Calculated properties

With TM, we obtain for Cs6AgAuS2 (P-6m2, #187) a volume per atom of 49.5 A^3/atom. With SevenNet-0 (machine-learned potential), we obtain for La5As4Bi (I4/mmm, #139) (-1% uniaxial strain along [110]) a volume per atom of 30.9 A^3/atom. With DFT (r2SCAN), we obtain for CoFe2Si (Fm-3m, #225) (remark: doubtful) a volume per atom of 11.3 A^3/atom. Calculations on V3Ni (Pm-3n, #223) with PET-OMat-S (machine-learned potential) yield a volume per atom of 12.7 A^3/atom. Calculations on BaCaRh4In2 (P2/m) (+1.2% biaxial strain in the (001) plane) with DFT (r2SCAN) yield a volume per atom of 24.7 A^3/atom. Calculations on GeAs2Te4 (R-3m) (-1% uniaxial strain along [11-20]) with r2SCAN+rVV10 yield a volume per atom of 27.7 A^3/atom. With DFT-PBEsol, we obtain for V4Cr (R-3m) (-2% uniaxial strain along [0001]) a volume per atom of 12.6 A^3/atom. With EAM (force field), we obtain for CoPt2Cu2 (P-3m1, #164) (+2.4% uniaxial strain along [0001]) a volume per atom of 12.7 A^3/atom.